{"formula": "CuGa3P2Se2", "sg": "P-4m2", "xc": "r2SCAN", "% change in a per 1% change in cell volume": 0.33, "Δc/c (%) per 1% ΔV/V": 0.33}
{"formula": "orthorhombic sodium ferrite", "sg": "Pna2_1", "xc": "r²SCAN+U", "centroid of the Na-projected phonon DOS [cm-1]": 202, "centroid of the Fe-projected phonon DOS [cm-1]": 273, "centroid of the O-projected phonon DOS [cm-1]": 417}
{"formula": "monoclinic Na2GeS3", "sg": "P2_1/c", "case": "300 K", "xc": "r2SCAN", "lattice thermal conductivity κ_L in the a direction [W/m·K]": 1.0, "lattice thermal conductivity κ_l in the b direction [W/m·K]": 0.78, "κ_L,c [W/m·K]": 1.2}
{"formula": "hexagonal Zn2Cr3O8", "sg": "P6_3mc", "xc": "r²SCAN+U", "F_vib including zero-point energy at 50 K [meV atom⁻¹]": 72, "F_vib including zero-point energy at 100 K [meV atom⁻¹]": 71, "F_vib including zero-point energy at 200 K [meV atom⁻¹]": 64, "F_vib including zero-point energy at 298 K [meV atom⁻¹]": 50, "F_vib including zero-point energy at 600 K [meV atom⁻¹]": -26, "F_vib including zero-point energy at 1000 K [meV atom⁻¹]": -183}